decomposition SiF2CH3* → SiFCH3* + F* over Si-terminated PtSi(011), indexed with b < a < c
functional: rev-vdW-DF2
Si-F distance in the transition state (breaking bond): 2.27 Å
magnitude of the transition state's imaginary frequency (rigid slab): 73 cm-1
net Bader charge on the adsorbate in the transition state: -0.15 e
zero-point correction to the forward barrier: -0.03 eV

elementary step SiF2CH3* → SiFCH3* + F* at the Ni/Si-terminated (111) surface of NiSi
functional: rev-vdW-DF2
Si-F distance in the transition state (breaking bond): 2.12 Å
magnitude of the transition state's imaginary frequency (rigid slab): 106 cm-1
net Bader charge on the adsorbate in the transition state: -0.41 e
zero-point correction to the forward barrier: -0.04 eV

scission of chemisorbed SiF2CH3 into adsorbed SiFCH3 and adsorbed F on CsCl-type RuSi(110) with Ru/Si termination
functional: rev-vdW-DF2
Si-F distance in the transition state (breaking bond): 2.91 Å
magnitude of the transition state's imaginary frequency (rigid slab): 28 cm-1
net Bader charge on the adsorbate in the transition state: -0.41 e
zero-point correction to the forward barrier: -0.03 eV

MoSi2(10-11) surface reaction SiF2N(CH3)2* → SiFN(CH3)2* + F* (hexagonal crystal structure, Si-terminated slab)
functional: rev-vdW-DF2
remark: the surface itself rearranges; the barrier may be too low, as DFT didn't follow the whole path
Si-F distance in the transition state (breaking bond): 2.48 Å
magnitude of the transition state's imaginary frequency (rigid slab): 27 cm-1
net Bader charge on the adsorbate in the transition state: -1.11 e
zero-point correction to the forward barrier: -0.04 eV

F atom transfer from adsorbed SiF2CH3 to the Si-terminated TaSi2(10-12) surface, leaving SiFCH3*
functional: rev-vdW-DF2
remark: the saddle has no imaginary mode on a rigid slab
Si-F distance in the transition state (breaking bond): 2.14 Å
net Bader charge on the adsorbate in the transition state: -0.70 e
zero-point correction to the forward barrier: -0.03 eV

F atom transfer from adsorbed SiFN(CH3)2 to the Si-terminated Mo3Si(110) surface, leaving SiN(CH3)2*
functional: rev-vdW-DF2
Si-F distance in the transition state (breaking bond): 2.02 Å
magnitude of the transition state's imaginary frequency (rigid slab): 147 cm-1
net Bader charge on the adsorbate in the transition state: -0.84 e
zero-point correction to the forward barrier: -0.04 eV

SiF(CH3)2(ads) → Si(CH3)2(ads) + F(ads) on the Ir(111) surface
functional: rev-vdW-DF2
Si-F distance in the transition state (breaking bond): 2.42 Å
magnitude of the transition state's imaginary frequency (rigid slab): 196 cm-1
net Bader charge on the adsorbate in the transition state: 0.23 e
zero-point correction to the forward barrier: -0.05 eV

decomposition SiFCH3* → SiCH3* + F* over Si-terminated IrSi(011), indexed with b < a < c
functional: rev-vdW-DF2
Si-F distance in the transition state (breaking bond): 2.18 Å
magnitude of the transition state's imaginary frequency (rigid slab): 99 cm-1
net Bader charge on the adsorbate in the transition state: 0.50 e
zero-point correction to the forward barrier: -0.03 eV

F atom transfer from adsorbed SiF2N(CH3)2 to the Si-terminated CoSi2(111) surface, leaving SiFN(CH3)2*
functional: rev-vdW-DF2
Si-F distance in the transition state (breaking bond): 2.31 Å
magnitude of the transition state's imaginary frequency (rigid slab): 157 cm-1
net Bader charge on the adsorbate in the transition state: -0.62 e
zero-point correction to the forward barrier: -0.05 eV

cleavage of fluorine from surface-bound SiF2CH3, with SiFCH3 and F both staying adsorbed, on C54-TiSi2(111) terminated by silicon
functional: rev-vdW-DF2
Si-F distance in the transition state (breaking bond): 2.23 Å
magnitude of the transition state's imaginary frequency (rigid slab): 92 cm-1
net Bader charge on the adsorbate in the transition state: -0.77 e
zero-point correction to the forward barrier: -0.02 eV

the reaction SiHF3* → SiHF2* + F* on Mo(111)
functional: rev-vdW-DF2
remark: it probably has a faster way to split; the saddle is mainly another motion than the bond's breaking
Si-F distance in the transition state (breaking bond): 1.63 Å
magnitude of the transition state's imaginary frequency (rigid slab): 146 cm-1
net Bader charge on the adsorbate in the transition state: -0.30 e
zero-point correction to the forward barrier: -0.03 eV

F atom transfer from adsorbed SiF2CH3 to the Si-terminated NbSi2(10-12) surface, leaving SiFCH3*
functional: rev-vdW-DF2
Si-F distance in the transition state (breaking bond): 2.31 Å
magnitude of the transition state's imaginary frequency (rigid slab): 97 cm-1
net Bader charge on the adsorbate in the transition state: -0.81 e
zero-point correction to the forward barrier: -0.04 eV